Simulation summary

Task: estimate the r²SCAN result for Al2Ir2Fe2TiZr in P-4m2.
Answer: lattice constant a 4.285 Å, lattice constant c 6.086 Å, density 10.24 g/cm³ and mean distance to the nearest neighbour 2.610 Å

Q: What does HSE give for Zn5Hg2S5Se2 in R3m (-0.8% isotropic strain within the (0001) plane)?
A: The lattice constant a is 3.952 Å, the lattice constant c is 69.14 Å, the density is 5.575 g/cm³, the mean distance to the nearest neighbour is 2.387 Å, the shortest distance from S to its first shell of neighbours is 2.335 Å and the longest distance from S to its first shell of neighbours is 2.528 Å.

Q: What does BEEF-vdW give for ZrTlAg3S4 in P-43m?
A: The bulk modulus is 28 GPa.

Q: What does r2SCAN0 give for InCuTiCl6 in P312?
A: The theoretical smallest direct gap is 2.405 eV.

Task: estimate the r²SCAN result for Sb4SeTe5 in Imm2 (at 3 GPa).
Answer: volume 29.2 Å³ per atom

Task: estimate the MACE-MPA-0 (machine-learned potential) result for indium bismuthide in P4/nmm (under uniaxial strain of -2% in the [110] direction) (remark: doubtful: it relaxed to a cell whose proportions differ from the given one's by over 8%).
Answer: energy relative to the unstrained cell 1.010 meV/atom and uniaxial stress, positive in tension -0.510 GPa

Q: What does r²SCAN give for Tl2NbO3F in I4mm (-1.5% uniaxial strain along [100], other dimensions held)?
A: The energy relative to the unstrained cell is 2.428 meV/atom and the uniaxial stress, positive in tension is -2.635 GPa.

Q: What does HSE give for Mg4IrCu3 in P4/mmm (remark: without LO-TO splitting)?
A: The top optical phonon is 323 cm⁻¹.